First-principles data

When a shorted capacitor of tetragonal (P4mm) PbTiO3 (001) between Ag(001) electrodes (17 cation planes thick, ending in TiO2, fcc Ag strained to fit the film, abrupt single-domain model, at the interface that the polarization points toward) is calculated with r²SCAN+rVV10 (remark: not checked against measurements; the electrode is strained by up to 5.0%), the number of contacts from film O to electrode Ag, normalized by interface area is 13.3 per nm², the d<sub>min</sub>(O_film–Ag_electrode) is 2.52 Å, the average O–Ag contact length (O in the film, Ag in the electrode) is 2.52 Å, the number of contacts from film Ti to electrode Ag, normalized by interface area is 26.6 per nm², the d<sub>min</sub>(Ti_film–Ag_electrode) is 3.20 Å and the average Ti–Ag contact length (Ti in the film, Ag in the electrode) is 3.20 Å.